With r²SCAN+rVV10, we obtain for Eu2HI2F in P-4m2 a magnetization of 1.08 T.
With r²SCAN+U, we obtain for Cd2Mn(PO4)2 in P-1 a magnetization of 0.35 T.
Calculations on orthorhombic scandium cobalt arsenide (Sc<sub>4</sub>CoAs) in No. 62 with r2SCAN yield a magnetization of 0.12 T and a spin polarization ratio at the Fermi level of 23 %.
Calculations on MnTa4S10 in R3m with r²SCAN+rVV10 yield a magnetization of 0.083 T and a spin polarization ratio at the Fermi level of -40 %.
Calculations on tetragonal Fe-Ni-Al compound Fe<sub>3</sub>NiAl<sub>4</sub> in No. 123 with r2SCAN yield a magnetization of 0.26 T and a spin polarization ratio at the Fermi level of 6 %.
With r2SCAN, we obtain for monoclinic manganese telluride (Mn<sub>3</sub>Te<sub>4</sub>) in No. 12 a magnetization of 0.82 T and a spin polarization ratio at the Fermi level of 99 %.
With r2SCAN, we obtain for trigonal lead manganese plutonium oxide (PbMnPuO<sub>6</sub>) in No. 163 a magnetization of 0.45 T.
In experiments on Co17Gd2 (R-3m), the saturation magnetisation is 0.73 T (Th2Zn17 type, 298 K). Calculations on rhombohedral Co<sub>17</sub>Gd<sub>2</sub> with r2SCAN yield a magnetization of 0.69 T and a spin polarization ratio at the Fermi level of -68 %.
Calculations on Ca2MgCr2O8·2H2O in P-1 with r²SCAN+U yield a magnetization of 0.12 T.
Calculations on monoclinic copper manganese telluride (CuMnTe<sub>4</sub>) in No. 14 with r²SCAN+rVV10 yield a magnetization of 0.32 T and a spin polarization ratio at the Fermi level of 75 %.
With r2SCAN, we obtain for IrFeTi2Sb2 in #160 a magnetization of 0.10 T and a spin polarization ratio at the Fermi level of -83 %.
With r2SCAN, we obtain for MnFe3 in Pm-3n a magnetization of 1.14 T and a spin polarization ratio at the Fermi level of -45 %.
Calculations on CsEu(CO3)2 in C2/c with r2SCAN yield a magnetization of 0.47 T.
Calculations on cubic manganese silicide (Mn<sub>11</sub>Si<sub>5</sub>) in No. 221 with r2SCAN yield a magnetization of 0.066 T and a spin polarization ratio at the Fermi level of 100 %.
With r2SCAN, we obtain for Hf2ZrZn9 in R-3m a magnetization of 0.097 T and a spin polarization ratio at the Fermi level of -37 %.
With r²SCAN+U+rVV10, we obtain for MgCrSnCl6 in Cc a magnetization of 0.21 T.